Computed values

| formula | space group | theory | remark | mixing enthalpy with respect to C222 Rb<sub>2</sub>Cu<sub>2</sub>HfTe<sub>4</sub> and C222 Rb<sub>2</sub>Ag<sub>2</sub>HfTe<sub>4</sub> [meV atom⁻¹] |
|---|---|---|---|---|
| Rb<sub>2</sub>CuAgHfTe<sub>4</sub> | C222, no. 21 | MN15 | doubtful: it includes the strain energy of another functional's geometry | -0.498 |